monoclinic zirconium dioxide (space group P2_1/c, #14), molybdenum substituting for zirconium (MoZr), charge 0, spin 1, about C1 symmetry, nucleus: O with 1 Mo at 2.16 Å and 3 Zr at 2.16 to 2.27 Å, 2.16 Å from the atom with the most spin by r²SCAN on HSE06 geometries -> quadrupole coupling eQVzz/h of ¹⁷O -1.88 MHz, net spin on the atom (in its Voronoi cell) 0.048 electrons
beta-Ga2O3 (space group C2/m), Fe on Ga's site next to Zr on Ga's site, charge +1, spin 5/2, on the Ga site with 6 O at a mean 2.00 Å and the Ga site with 6 O at a mean 2.00 Å, about C1 symmetry, nucleus: O with 3 Ga at 1.87 to 2.09 Å and 1 Fe at 2.05 Å, 2.05 Å from the atom with the most spin by r²SCAN on HSE06 geometries -> quadrupole coupling eQVzz/h of ¹⁷O -2.46 MHz, net spin on the atom (in its Voronoi cell) 0.102 electrons
baddeleyite-type hafnia, scandium–scandium complex (ScHf–ScHf), charge -1, spin 1/2, about C1 symmetry, nucleus: O with 3 Hf at 2.04 to 2.18 Å, 2.71 Å from the atom with the most spin by DD-PBE0 on HSE06 geometries (remark: this charge is never the stable one; the sign means little, as η is near 1) -> quadrupole coupling eQVzz/h of ¹⁷O 1.39 MHz
rutile titania, silver substituting for titanium (AgTi), charge 0, spin 1/2, about D2h symmetry, nucleus: O with 2 Ti at 1.89 to 1.90 Å and 1 Ag at 2.09 Å, 2.09 Å from the atom with the most spin, mean of 2 alike by r²SCAN on HSE06 geometries (remark: this charge is never the stable one) -> quadrupole coupling eQVzz/h of ¹⁷O -4.75 MHz, net spin on the atom (in its Voronoi cell) 0.165 electrons
bixbyite yttria, oxygen–aluminum complex (O_i–Al_Y), charge +1, spin 1/2, on the Y site with 6 O at a mean 2.28 Å, about C1 symmetry, nucleus: O with 1 O at 1.44 Å, 1 Al at 1.92 Å and 2 Y at 2.51 to 2.67 Å, part of the defect, 2.52 Å from the atom with the most spin by r²SCAN on HSE06 geometries (remark: this charge is never the stable one) -> quadrupole coupling eQVzz/h of ¹⁷O -17.2 MHz, net spin on the atom (in its Voronoi cell) 0.154 electrons
rock-salt magnesia, titanium–aluminum complex (TiMg–AlMg), charge 0, spin 3/2, about C2v symmetry, nucleus: O with 5 Mg at 2.00 to 2.10 Å and 1 Ti at 2.23 Å, 2.23 Å from the atom with the most spin, mean of 2 alike, the higher in isotropic coupling's size of 2 such by r²SCAN on HSE06 geometries -> quadrupole coupling eQVzz/h of ¹⁷O -0.14 MHz, net spin on the atom (in its Voronoi cell) 0.067 electrons
HfSiO4 (space group I41/amd), Al on Si's site next to La on Hf's site, charge -1, spin 1/2, about C1 symmetry, nucleus: O with 1 Si at 1.64 Å and 2 Hf at 2.13 to 2.27 Å, 2.59 Å from the atom with the most spin by r²SCAN on HSE06 geometries -> quadrupole coupling eQVzz/h of ¹⁷O 3.08 MHz, net spin on the atom (in its Voronoi cell) 0.023 electrons
zincite (zinc(II) oxide), lithium–silver complex (Li_i–Ag_Zn), charge +1, spin 1/2, about Cs symmetry, nucleus: O with 3 Zn at 1.96 to 2.03 Å and 1 Ag at 2.04 Å, 2.04 Å from the atom with the most spin by r²SCAN on HSE06 geometries -> quadrupole coupling eQVzz/h of ¹⁷O -1.80 MHz, net spin on the atom (in its Voronoi cell) 0.148 electrons
hexagonal La2O3 (space group P-3m1), vanadium (V, which isn't a vacancy) on La's site, charge +1, spin 1/2, about Cs symmetry, nucleus: O with 1 V at 1.86 Å and 3 La at 2.56 to 2.62 Å, 1.86 Å from the atom with the most spin by r²SCAN on HSE06 geometries -> quadrupole coupling eQVzz/h of ¹⁷O -1.65 MHz, net spin on the atom (in its Voronoi cell) 0.046 electrons
alpha-Al2O3 (space group R-3c), F on O's site next to Ge on Al's site, charge -1, spin 1/2, about C1 symmetry, nucleus: O with 3 Al at 1.77 to 1.87 Å, 2.72 Å from the atom with the most spin by r²SCAN on HSE06 geometries (remark: this charge is never the stable one) -> quadrupole coupling eQVzz/h of ¹⁷O 3.30 MHz, net spin on the atom (in its Voronoi cell) 0.046 electrons
HZO (space group Pc, #7), vacancy–scandium complex (VO–ScHf), polar orthorhombic phase, Hf and Zr in alternate (001) planes, charge 0, spin 1/2, on the O site with 2 Hf and 1 Zr at a mean 2.11 Å, about C1 symmetry, nucleus: O with 2 Hf at 2.09 to 2.34 Å and 2 Zr at 2.18 to 2.22 Å, 2.22 Å from the atom with the most spin by r²SCAN on HSE06 geometries (remark: the sign means little, as η is near 1) -> quadrupole coupling eQVzz/h of ¹⁷O -1.06 MHz
α-quartz SiO2 (space group P3221), Ge on Si's site next to Sn on Si's site, charge -1, spin 1/2, about C1 symmetry, nucleus: O with 1 Ge at 1.71 Å and 1 Sn at 2.08 Å, 2.08 Å from the atom with the most spin by DD-PBE0 on HSE06 geometries (remark: a lower, rearranged state exists; the sign means little, as η is near 1) -> quadrupole coupling eQVzz/h of ¹⁷O 5.86 MHz